r2SCAN+rVV10 run on orthorhombic Ta3N5 (110)/hexagonal GaN (11-20) interface finished: work of separation = 1.66 J/m², shortest distance across = 1.93 Å, interface dipole = -0.503 eV
r2SCAN+rVV10 run on R-3m MoB2(10-14) on Im-3m W(111) finished: work of separation = 4.31 J/m², shortest distance across = 2.06 Å, contact potential = 0.618 eV